First-principles data

Task: estimate the DFT-HSE06 result for SrRh₂Sn₂ (space group No. 139) (remark: doubtful: it includes the strain energy of another functional's geometry).
Answer: heat of formation -0.76 eV atom⁻¹

Task: estimate the MACE-MPA-0 (machine-learned potential) result for Nb₂TeS₂ (space group No. 8) (remark: doubtful: it relaxed to a cell whose proportions differ from the given one's by over 8%).
Answer: heat of formation -0.81 eV atom⁻¹